Calculated properties

- V_O with added H near the a-HfO<sub>2</sub>/a-In<sub>2</sub>O<sub>3</sub> interface, 6.5 Å into the amorphous In2O3 from interface 1: HSE06 (remark: one site in one model; one charge is only metastable; the glass itself may hold the carrier; the passivant doesn't stay bonded at the defect; a nearby site is lower; a lower state of another sort isn't counted; its depth differs with its charge; this method missed its lab check) (+3/+1) charge transition level above the VBM of amorphous In<sub>2</sub>O<sub>3</sub> 2.76 eV